DFT results

## α-cristobalite SiO2(101) surface with 4.9 single silanol groups per nm², Hf atom (in C6H15HfO3; bonded to 3 O, and to 2 O of the surface) of the adsorbed product of the step O-Hf(OiPr)3* + H2O → O-Hf(OH)(OiPr)2* + iPrOH (earlier: Hf(OiPr)4 monomer binds at O-H and loses OiPr as iPrOH), coverage 0.61 per nm²
r2SCAN ΔSCF on r2SCAN+rVV10 geometries results
remark: not checked against measurements; the product may have lower forms; less sure for a transition metal in a compound
core-level Hf 4f7/2 binding-energy shift (relative to Hf bonded to 4 O in gaseous Hf(OiPr)4): 1.02 eV
initial-state part of the Hf 4f7/2 shift (relative to Hf bonded to 4 O in gaseous Hf(OiPr)4): 1.49 eV
final-state (screening) part of the Hf 4f7/2 shift (relative to Hf bonded to 4 O in gaseous Hf(OiPr)4): -0.47 eV

## clean m-HfO2(-111), surface Hf atom (bonded to 6 O, and to O of the adsorbate; 0.8 Å below the adsorbate-free surface's top heavy atom; one of 2 alike) beside reacted H2O2 (split into HO2 (on Hf) and H (on O)), coverage 0.76 per nm²
HSE06 ΔSCF on r2SCAN+rVV10 geometries results
remark: its lab check passed, but had no case like this; other products may be lower; less sure for a transition metal in a compound
Hf 4f7/2 binding energy shift relative to the substrate peak: -0.05 eV

## Si(100)-(2×1) with one OH and one H coadsorbed on each dimer in a non-alternating arrangement along the row, Hf atom (bonded to 4 F, and to 2 O of the surface) of intact adsorbed HfF4, coverage 0.85 per nm²
HSE06 ΔSCF on r2SCAN+rVV10 geometries results
remark: not checked against measurements; less sure, as electrons probably drifted into a level that the hole pulls down; less sure for a transition metal in a compound
XPS chemical shift of Hf 4f7/2 vs. Hf bonded to 4 F in HfF4(g): -3.36 eV

## clean Cu(111), Hf atom (bonded to 2 Cl and 10 C) of intact adsorbed HfCp2Cl2, coverage 1.14 per nm²
r2SCAN ΔSCF on r2SCAN+rVV10 geometries results
remark: not checked against measurements; a charge-transfer final state, so the main line may lie higher; less sure for a transition metal in a compound
core-level Hf 4f7/2 binding-energy shift (relative to Hf bonded to 2 Cl and 10 C in gaseous HfCp2Cl2, after adding the adsorbate-free surface's work function): -1.00 eV
final-state (screening) part of the Hf 4f7/2 shift (relative to Hf bonded to 2 Cl and 10 C in gaseous HfCp2Cl2, after adding the adsorbate-free surface's work function): -1.99 eV

## Mo(110)-(2×1)-O (θ = 1/2, 3-fold hollow sites), Hf atom (in Cl3Hf; bonded to 3 Cl, and to 2 O of the surface) of reacted HfCl4 (split into Cl3Hf (on Mo and O) and Cl (on Mo)), coverage 0.89 per nm²
PBEsol ΔSCF on r2SCAN+rVV10 geometries results
remark: not checked against measurements; other products may be lower; less sure for a transition metal in a compound
ΔBE(Hf 4f7/2) vs. Hf bonded to 4 Cl in gas-phase HfCl4, after adding the work function Φ of the adsorbate-free surface: -2.57 eV

## bare monoclinic ZrO2(-111), Hf atom (bonded to 4 N, and to 2 O of the surface) of intact adsorbed Hf(NEtMe)4, coverage 0.75 per nm²
HSE06 ΔSCF on r2SCAN+rVV10 geometries results
remark: not checked against measurements; less sure for a transition metal in a compound
chemical shift of the Hf 4f7/2 binding energy relative to hafnium bonded to 4 nitrogen atoms in gaseous tetrakis(ethylmethylamido)hafnium: 0.33 eV

## clean W(110), Hf atom (bonded to 4 I, and to 4 W of the surface) of intact adsorbed HfI4, coverage 0.88 per nm²
RPBE ΔSCF on r2SCAN+rVV10 geometries results
remark: not checked against measurements; partly dissociated, with a bond stretched by over 18%; less sure for a transition metal in a compound
ΔBE(Hf 4f7/2) vs. Hf bonded to 4 I in gas-phase HfI4, after adding the work function Φ of the adsorbate-free surface: -3.29 eV

## bare CoSi2(111), ending in a Si-Co-Si trilayer, Hf atom (bonded to 4 N, and to 3 Co of the surface) of intact adsorbed Hf(NEtMe)4, coverage 0.91 per nm²
PBEsol ΔSCF on r2SCAN+rVV10 geometries results
remark: not checked against measurements; less sure for a transition metal in a compound
core-level Hf 4f7/2 binding-energy shift (relative to Hf bonded to 4 N in gaseous Hf(NEtMe)4, after adding the adsorbate-free surface's work function): 0.99 eV